{"formula": "Ga4SnSb2Te", "sg": "#121", "xc": "AMSET without the carriers' screening of phonons (r²SCAN's bands fitted to HSE06's, with spin-orbit coupling)", "p-type carrier mobility at 600 K computed with AMSET [cm²/(V s)]": 246, "maximum p-type power factor at 600 K from AMSET [μW/(cm K²)]": 44.1, "Seebeck coefficient calculated with AMSET at 600 K and a hole concentration of 10¹⁹ cm⁻³ [μV K⁻¹]": 323, "figure of merit zT at 600 K and optimal hole doping, using an assumed value of κl": 1.34, "hole mobility μh at 600 K along the second-highest-mobility axis (AMSET) [cm²/(V s)]": 232, "inverse hole lifetime due to polar phonons in the impurity-free crystal at 600 K [per ps]": 16.3}
{"formula": "Ga2SiTe", "sg": "#122", "xc": "AMSET without the carriers' screening of phonons (r²SCAN's bands fitted to HSE06's, with spin-orbit coupling)", "p-type carrier mobility at 600 K computed with AMSET [cm²/(V s)]": 112, "maximum p-type power factor at 600 K from AMSET [μW/(cm K²)]": 31.2, "Seebeck coefficient calculated with AMSET at 600 K and a hole concentration of 10¹⁹ cm⁻³ [μV K⁻¹]": 340, "figure of merit zT at 600 K and optimal hole doping, using an assumed value of κl": 0.94, "hole mobility μh at 600 K along the second-highest-mobility axis (AMSET) [cm²/(V s)]": 117, "inverse hole lifetime due to polar phonons in the impurity-free crystal at 600 K [per ps]": 33.5}
{"formula": "CdBeTe2", "sg": "#122", "xc": "AMSET without the carriers' screening of phonons (r²SCAN's bands fitted to HSE06's, with spin-orbit coupling)", "p-type carrier mobility at 600 K computed with AMSET [cm²/(V s)]": 29, "maximum p-type power factor at 600 K from AMSET [μW/(cm K²)]": 12.8, "Seebeck coefficient calculated with AMSET at 600 K and a hole concentration of 10¹⁹ cm⁻³ [μV K⁻¹]": 369, "figure of merit zT at 600 K and optimal hole doping, using an assumed value of κl": 0.51, "hole mobility μh at 600 K along the second-highest-mobility axis (AMSET) [cm²/(V s)]": 28, "inverse hole lifetime due to polar phonons in the impurity-free crystal at 600 K [per ps]": 108.9}
{"formula": "Li2SnSe3", "sg": "#9", "xc": "AMSET without the carriers' screening of phonons (r²SCAN's bands fitted to HSE06's, with spin-orbit coupling)", "p-type carrier mobility at 600 K computed with AMSET [cm²/(V s)]": 4, "maximum p-type power factor at 600 K from AMSET [μW/(cm K²)]": 2.9, "Seebeck coefficient calculated with AMSET at 600 K and a hole concentration of 10¹⁹ cm⁻³ [μV K⁻¹]": 404, "figure of merit zT at 600 K and optimal hole doping, using an assumed value of κl": 0.15, "hole mobility μh at 600 K along the second-highest-mobility axis (AMSET) [cm²/(V s)]": 2, "inverse hole lifetime due to polar phonons in the impurity-free crystal at 600 K [per ps]": 302.1}